First-principles data

At the r2SCAN + spin-orbit coupling level, Y2AgAuS4 (P-6m2, No. 187) shows an energy separation of the spin-split valence bands of 0.00 meV, a conduction-electron spin splitting of 0.00 meV and a conduction band spin splitting parameter αc of 0.07 eV Å.

According to r2SCAN + spin-orbit coupling, KNBr (C2/m) has an energy separation of the spin-split valence bands of 0.00 meV, a valence-band spin-splitting strength αv of 0.00 eV Å, a conduction-electron spin splitting of 0.00 meV and a conduction band spin splitting parameter αc of 0.00 eV Å.

According to r2SCAN + spin-orbit coupling, C2H2CdClN3 (C2/c) has an energy separation of the spin-split valence bands of 0.00 meV, a valence-band spin-splitting strength αv of 0.00 eV Å, a conduction-electron spin splitting of 0.00 meV and a conduction band spin splitting parameter αc of 0.00 eV Å.

At the r2SCAN + spin-orbit coupling level, 2H-copper aluminum oxide (P6_3/mmc, No. 194) shows an energy separation of the spin-split valence bands of 0.00 meV, a valence-band spin-splitting strength αv of 0.00 eV Å, a conduction-electron spin splitting of 0.00 meV and a conduction band spin splitting parameter αc of 0.00 eV Å.

At the r2SCAN + spin-orbit coupling level, Li4HP5O15 (P-1, No. 2) shows an energy separation of the spin-split valence bands of 0.00 meV, a valence-band spin-splitting strength αv of 0.00 eV Å, a conduction-electron spin splitting of 0.00 meV and a conduction band spin splitting parameter αc of 0.00 eV Å.

At the r2SCAN + spin-orbit coupling level, BaAs2 (Pc, No. 7) shows an energy separation of the spin-split valence bands of 7 meV, a conduction-electron spin splitting of 0.00 meV and a conduction band spin splitting parameter αc of 0.12 eV Å.

At the r2SCAN + spin-orbit coupling level, RbLiCdS2 (I-4m2, No. 119) shows an energy separation of the spin-split valence bands of 0.00 meV and a conduction-electron spin splitting of 0.00 meV.

At the r2SCAN + spin-orbit coupling level, AgAlBr4 (silver tetrabromoaluminate) (P-42c, No. 112) shows an energy separation of the spin-split valence bands of 0.00 meV and a conduction-electron spin splitting of 0.00 meV.